Calculated properties

1. HfSSe (Se-Hf-S from the bottom) on SnS2 bilayer as its top layer slides from the AbC AbC into the AbC BcA stacking, stacking sequence read from the bottom up, capital letters denote anions, lattice-matched by strain: HSE06-D3(BJ) on r2SCAN+rVV10 geometries (remark: not checked against measurements) change in the electrostatic potential step (vacuum above minus below) 36.9 mV, switchable 2D polarization (half the magnitude of the change in the vertical dipole per area) 0.163 pC/m